Ag-doped Σ7 (321)[1̄11] symmetric tilt grain boundary in fcc Ir, 1 solute atom per 0.83 nm² | r²SCAN (remark: only its sign was checked against measurements) | Rice-Wang change in the work of separation per solute atom (negative if embrittling) (solute left where the cleavage finds it) -1.19 eV | change in the work of separation per area (solute left where the cleavage finds it) -0.23 J/m²
Ni in place of Ti at the coincidence-lattice heterointerface of C54 TiSi₂(001) and Si-terminated 3C-SiC(111), 0.59 nm² per solute atom, 3:7 coincidence of surface unit cells, 10.7° in-plane rotation, strain in SiC of 1.6% and 1%, a-axis shortest and c-axis longest | r²SCAN (remark: this method missed its lab check; an idealized interface, with no sites tried inside the SiC) | Rice-Wang change in the work of separation per solute atom (negative if embrittling) (solute on the TiSi2 fracture surface) -0.46 eV | change in the work of separation per area (solute on the TiSi2 fracture surface) -0.12 J/m²
Si-segregated Ir(111)/TiN(001) coincidence interface, A = 1.02 nm² per solute, coincidence lattice of 16:11 surface meshes, azimuthal rotation 4.3°, TiN strained by 3.6% and 0.3% | r²SCAN (remark: this method missed its lab check; an idealized interface, with no sites tried inside the TiN) | Rice-Wang change in the work of separation per solute atom (negative if embrittling) (solute on the Ir fracture surface) -0.41 eV | change in the work of separation per area (solute on the Ir fracture surface) -0.06 J/m²
interstitial B at the coincidence interface of Al-terminated θ-CuAl2(001) with Ti(0001), 1.08 nm² of interface per solute atom, supercell with 3:15 surface cells, rotation angle 15°, in-plane strains in Ti of 0.1% and -3.6% | RPBE (remark: the same calculation in r2SCAN missed its lab check; an idealized interface, with no sites tried inside the Ti; the partner has distorted; may depend strongly on the coverage; the interface was relaxed in a higher electronic state; a lower, rearranged form isn't counted; the conductor would break within itself first; the fracture surfaces are metastable) | Rice-Wang change in the work of separation per solute atom (negative if embrittling) (solute on the CuAl2 fracture surface) 1.98 eV
interstitial H at the coincidence interface of Si-terminated NiSi2(111) with O-terminated α-quartz SiO2(0001), A = 0.88 nm² per solute, coincidence lattice of 7:4 surface meshes, azimuthal rotation 19.1°, SiO₂ strained by 2.4% and 2.4% | r²SCAN (remark: this method missed its lab check; an idealized interface, with no sites tried inside the SiO2; the partner has distorted; the conductor would break within itself first; the bare oxygen-rich face may have a lower form) | Rice-Wang change in the work of separation per solute atom (negative if embrittling) (solute on the NiSi2 fracture surface) -0.40 eV | change in the work of separation per area (solute on the NiSi2 fracture surface) -0.07 J/m²
Mo at the coincidence interface of Ru(0001) with β-Si3N4(0001), one solute atom per 1.58 nm², matched at 25:3 surface cells, rotated by 30°, Si3N4 strained by 2.6% and 2.6% | r²SCAN (remark: this method missed its lab check; an idealized interface, with no sites tried inside the Si3N4; the fracture surfaces are metastable; includes a transfer of charge that parted faces wouldn't have) | Rice-Wang change in the work of separation per solute atom (negative if embrittling) (solute on the Si3N4 fracture surface) 1.70 eV | change in the work of separation per area (solute on the Si3N4 fracture surface) 0.17 J/m²
substitutional Cl_Si at the coincidence-site interface of C54-structure TiSi₂(001) with bcc-Ta(110), 1.18 nm² of interface per impurity atom, 6:15 surface cell coincidence, in-plane misorientation 10.7°, Ta slab strained by 1.6% and 0.2%, a axis shortest and c axis longest | RPBE (remark: the same calculation in r2SCAN missed its lab check; an idealized interface, with no sites tried inside the Ta; the conductor would break within itself first) | Rice-Wang change in the work of separation per solute atom (negative if embrittling) (solute on the Ta fracture surface) -3.19 eV
Cr at the Σ5 (210)[001] symmetric tilt grain boundary in bcc Mo, one solute atom per 0.89 nm² | GGA-PBEsol (remark: only its sign in r2SCAN was checked against measurements; the fracture surfaces are metastable) | Rice-Wang change in the work of separation per solute atom (negative if embrittling) (solute at its most stable site on either fracture surface) 0.22 eV
Zn_Ti at the (131) twin boundary in C54 TiSi₂, solute coverage of one atom per 0.73 nm², a < b < c setting | GGA-PBEsol (remark: not checked against measurements) | Rice-Wang change in the work of separation per solute atom (negative if embrittling) (solute left where the cleavage finds it) -0.53 eV
chromium solute at the Σ11[11̄0](113) symmetrical tilt grain boundary in face-centered cubic rhodium, 1 solute atom per 0.84 nm² | RPBE (remark: only its sign in r2SCAN was checked against measurements) | Rice-Wang change in the work of separation per solute atom (negative if embrittling) (solute at its most stable site on either fracture surface) -0.08 eV
Sb at the Mo(001)/TiN(001) coincidence interface, A = 0.79 nm² per solute, coincidence lattice of 8:9 surface meshes, azimuthal rotation 45°, TiN strained by -0.7% and -0.7% | RPBE (remark: the same calculation in r2SCAN missed its lab check; an idealized interface, with no sites tried inside the TiN) | Rice-Wang change in the work of separation per solute atom (negative if embrittling) (solute on the TiN fracture surface) 0.96 eV
grain-boundary Ge in bcc W, S3 (112)[11̄0] symmetric tilt boundary, 1 solute atom per 0.74 nm² | RPBE (remark: only its sign in r2SCAN was checked against measurements) | Rice-Wang change in the work of separation per solute atom (negative if embrittling) (solute at its most stable site on either fracture surface) -2.22 eV
As substituting for Si at the coincidence interface of B20 CoSi(001) with two sheets of graphene, one solute atom in 0.77 nm², cells matched 4:15 at the surfaces, in-plane twist 15°, graphene strains 0.8% and -3% | r2SCAN+rVV10 (remark: the same calculation in r2SCAN missed its lab check; an idealized interface, with no sites tried inside the graphene; r2SCAN probably overstates its magnetism; may not be fully relaxed; the host has moments that may be an artifact; the interface was relaxed in a higher electronic state) | Rice-Wang change in the work of separation per solute atom (negative if embrittling) (solute on the CoSi fracture surface) -0.10 eV | change in the work of separation per area (solute on the CoSi fracture surface) -0.02 J/m²
Co at the coincidence-site interface formed by Cu(111) and wurtzite-type AlN(0001) with Al termination, A = 0.72 nm² per solute, coincidence lattice of 13:9 surface meshes, azimuthal rotation 13.9°, AlN strained by -2.2% and -2.2% | r²SCAN (remark: this method missed its lab check; an idealized interface, with no sites tried inside the AlN; the host has moments that may be an artifact; the conductor would break within itself first; includes a transfer of charge that parted faces wouldn't have) | Rice-Wang change in the work of separation per solute atom (negative if embrittling) (solute on the AlN fracture surface) 0.53 eV | change in the work of separation per area (solute on the AlN fracture surface) 0.12 J/m²
interfacial Zn in Mo(110)/bcc Ta(110) matched in a coincidence cell, 0.63 nm² of interface per solute atom, supercell with 9:8 surface cells, rotation angle 19.5°, in-plane strains in Ta of 1.1% and 1.1% | r²SCAN (remark: this method missed its lab check; an idealized interface, with no sites tried inside the Ta; an atom of the conductor has entered the other material) | Rice-Wang change in the work of separation per solute atom (negative if embrittling) (solute on the Ta fracture surface) -1.50 eV | change in the work of separation per area (solute on the Ta fracture surface) -0.38 J/m²
interstitial H at the (114)[11̄0] symmetric tilt grain boundary in C11b MoSi₂, 1 solute atom per 0.81 nm² | GGA-PBEsol (remark: not checked against measurements; the fracture surfaces are metastable) | Rice-Wang change in the work of separation per solute atom (negative if embrittling) (solute at its most stable site on either fracture surface) -0.73 eV
Ru-doped Ir(111)/bcc Ta(110) coincidence interface, 0.77 nm² of interface per solute atom, supercell with 6:5 surface cells, rotation angle 19.5°, in-plane strains in Ta of 0.8% and -1.3% | r²SCAN (remark: this method missed its lab check; an idealized interface, with no sites tried inside the Ta; the conductor would break within itself first) | Rice-Wang change in the work of separation per solute atom (negative if embrittling) (solute on the Ta fracture surface) -0.13 eV | change in the work of separation per area (solute on the Ta fracture surface) -0.03 J/m²
Ru_W substitutional defect at the coincidence-site interface of tetragonal-phase WSi₂(110) and Ta-terminated WC-structured TaN(0001), A = 0.71 nm² per solute, coincidence lattice of 4:9 surface meshes, azimuthal rotation 0.2°, TaN strained by 3.1% and 2.3% | GGA-PBEsol (remark: the same calculation in r2SCAN missed its lab check; an idealized interface, with no sites tried inside the TaN; the conductor would break within itself first) | Rice-Wang change in the work of separation per solute atom (negative if embrittling) (solute on the WSi2 fracture surface) -0.53 eV
Ru at the Rh/TaN coincidence phase boundary, (111) plane of Rh against the N-terminated (0001) plane of WC-type TaN, A = 1.00 nm² per solute, coincidence lattice of 16:13 surface meshes, azimuthal rotation 13.9°, TaN strained by 1.5% and 1.5% | RPBE (remark: the same calculation in r2SCAN missed its lab check; an idealized interface, with no sites tried inside the TaN; the fracture surfaces are metastable) | Rice-Wang change in the work of separation per solute atom (negative if embrittling) (solute on the Rh fracture surface) -0.01 eV
Ru on the Si site at the tetragonal WSi₂(110)/Si-terminated 3C-SiC(111) coincidence interface, A = 0.71 nm² per solute, coincidence lattice of 4:9 surface meshes, azimuthal rotation 0.2°, SiC strained by -1.7% and -2.5% | GGA-PBEsol (remark: the same calculation in r2SCAN missed its lab check; an idealized interface, with no sites tried inside the SiC) | Rice-Wang change in the work of separation per solute atom (negative if embrittling) (solute on the WSi2 fracture surface) -0.33 eV
C substituting for Si at the coincidence interface of Si-terminated CoSi2(111) with N-terminated wurtzite AlN(000-1), one solute atom per 1.10 nm², matched at 9:13 surface cells, rotated by 13.9°, AlN strained by 0.7% and 0.7% | r²SCAN (remark: this method missed its lab check; an idealized interface, with no sites tried inside the AlN; may depend strongly on the coverage; the conductor would break within itself first; includes a transfer of charge that parted faces wouldn't have) | Rice-Wang change in the work of separation per solute atom (negative if embrittling) (solute on the AlN fracture surface) -2.02 eV | change in the work of separation per area (solute on the AlN fracture surface) -0.29 J/m²
Zn at the Ir/TaN coincidence phase boundary, (111) plane of Ir against the Ta-terminated (0001) plane of WC-type TaN, A = 1.02 nm² per solute, coincidence lattice of 16:13 surface meshes, azimuthal rotation 13.9°, TaN strained by 2.7% and 2.7% | RPBE (remark: the same calculation in r2SCAN missed its lab check; an idealized interface, with no sites tried inside the TaN; the conductor would break within itself first) | Rice-Wang change in the work of separation per solute atom (negative if embrittling) (solute on the Ir fracture surface) -0.57 eV
P at the coincidence interface of Rh(111) with TiN(001), one solute atom per 1.00 nm², matched at 16:11 surface cells, rotated by 4.3°, TiN strained by 2.4% and -0.8% | GGA-PBEsol (remark: the same calculation in r2SCAN missed its lab check; an idealized interface, with no sites tried inside the TiN) | Rice-Wang change in the work of separation per solute atom (negative if embrittling) (solute on the TiN fracture surface) 1.72 eV
Mo at the Cu/TaN coincidence phase boundary, (111) plane of Cu against the N-terminated (0001) plane of WC-type TaN, A = 0.66 nm² per solute, coincidence lattice of 4:3 surface meshes, azimuthal rotation 30°, TaN strained by -0.6% and -0.6% | r²SCAN (remark: this method missed its lab check; an idealized interface, with no sites tried inside the TaN; the two sides sheared, so it depends on the coverage; the fracture surfaces are metastable) | Rice-Wang change in the work of separation per solute atom (negative if embrittling) (solute on the TaN fracture surface) -0.87 eV | change in the work of separation per area (solute on the TaN fracture surface) -0.21 J/m²